Calculated properties

PBE predicts that Ta5WN3 (No. 8) has a cell volume per atom of 13.3 Å3/atom.
PBEsol gives Al3PAsSb (No. 156) (remark: doubtful) a conduction-band effective mass of 0.34 m0.